{"compound": "Pt4TiSe10", "space_group": "P-3m1", "system": "neutral Pt self-interstitial (Pt_{i}), 45-site supercell, all Δμ = 0 relative to the elemental phases", "method": "PET-OMat-S (machine-learned potential)", "remark": "doubtful: it includes the strain energy of another functional's geometry", "E_form [eV]": 0.70}
{"compound": "CuAgAuY3Mg3", "space_group": "P3", "system": "neutral antisite Ag on the Mg sublattice (Ag_{Mg}), 27-site supercell, all Δμ = 0 relative to the elemental phases", "method": "r2SCAN+D3(BJ)", "E_form [eV]": 0.03}
{"compound": "CuCrGeS4", "space_group": "C2/m", "system": "neutral S-on-Ge antisite, 28-atom cell, from the pure elements", "method": "r2SCAN+rVV10", "E_form [eV]": 2.43}
{"compound": "Mo4S3Se3Te2", "space_group": "Cm", "system": "neutral S vacancy (V_{S}) (site 3 of 3), 24-site supercell, all Δμ = 0 relative to the elemental phases", "method": "mBEEF", "remark": "doubtful: it includes the strain energy of another functional's geometry", "E_form [eV]": 2.96}
{"compound": "TiCoInS3", "space_group": "P2_1/m", "system": "neutral antisite In on the Co sublattice (In_{Co}), 36-site supercell, all Δμ = 0 relative to the elemental phases", "method": "r2SCAN", "E_form [eV]": 1.07}
{"compound": "Cd3STe2", "space_group": "P3m1", "system": "neutral Te vacancy (V_{Te}) (site 4 of 4), 48-site supercell, all Δμ = 0 relative to the elemental phases", "method": "MACE-MPA-0 (machine-learned potential)", "E_form [eV]": 2.63}
{"compound": "InBiZnS4", "space_group": "Imma", "system": "neutral Zn vacancy (V_{Zn}), 28-site supercell, all Δμ = 0 relative to the elemental phases", "method": "PET-OMat-S (machine-learned potential)", "E_form [eV]": 2.65}
{"compound": "MoHf3C2Si2", "space_group": "P3m1", "system": "neutral Hf vacancy (V_{Hf}) (site 3 of 3), 32-site supercell, all Δμ = 0 relative to the elemental phases", "method": "PBEsol", "E_form [eV]": 4.96}